Simulation summary

Calculations on ZnCd₂F₂Br₄ (space group Pmmm) with PBEsol+U yield an energy relative to the ordered I4/mmm structure of -16.40 meV/atom.